Computed values

crystal	symmetry	system	theory	remark	result
N3NbTiV	C2/c	-	revTPSS	doubtful: it includes the strain energy of another functional's geometry	formation enthalpy -1.23 eV per atom
cubic BaSnO3	Pm-3m	-	GGA-PBEsol	doubtful	harmonic average of the effective mass of holes over crystal directions 0.933 m_e
GaInO6Sc2	R3	+2% biaxial strain in the (11-20) plane, other dimensions held	MACE-MPA-0 (machine-learned potential)	-	ΔE vs. the undeformed cell 10.28 meV atom⁻¹; avg. in-plane stress (+ = tension) 6.688 GPa
Au2In6Sn	P-3m1	+2.4% biaxial strain in the (0001) plane	GGA-PBEsol	-	avg. in-plane stress (+ = tension) 2.203 GPa